{"formula": "orthorhombic Hf6In5Sb", "sg": "Cmmm", "case": "(010) surface, slab thickness = 19.8 Å", "xc": "PET-OMat-S (machine-learned potential)", "γ_surf [J/m2]": 1.14}
{"formula": "orthorhombic nickel monosilicide (NiSi)", "sg": "Pmmn", "case": "Co at the Si position (Co_Si), doped with 12.5% cobalt", "xc": "OFR2", "density of states N(E) averaged over approximately E_F ± 0.4 eV [states/eV per atom]": 0.367, "spin polarisation near the Fermi level [%]": -5.77, "total magnetic moment per cell [μB]": 1.501, "maximum atom-resolved spin moment [μB]": 1.079}
{"formula": "trigonal CsInVCl6", "sg": "P312", "case": "(11-20) surface, slab thickness = 6.5 Å", "xc": "HSE", "remark": "not the ground state", "maximum atom-resolved spin moment [μB]": 2.526}
{"formula": "Cs2K3CuBi2", "sg": "R3m", "xc": "BEEF-vdW", "formation energy from the elements [eV per atom]": -0.33}